Computed values

Crystal, Symmetry, System, Functional, Remark, Substitution energy E_sub [eV]
ordered In0.25Ga0.75As, "Cm, no. 8", "Sn substituting for As (site 1 of 8), 1 out of 24", SevenNet-l3i5+D3(BJ) (machine-learned potential), -, 0.9
ordered InP0.5As0.5, "Pmn2_1, no. 31", "Si substituting for As, 1 out of 8", GGA-PBEsol, doubtful, 1.4
ordered ZnSe0.5Te0.5, "R3m, no. 160", "In substituting for Zn (next to 1 Se and 3 Te), 1 out of 14", GGA-PBEsol, -, 1.4
Zr2Sn2S3Se5, P1, "Br substituting for Se (site 4 of 5), 1 in 10", PET-MAD-S 1.6+D3(BJ) (machine-learned potential), -, -0.7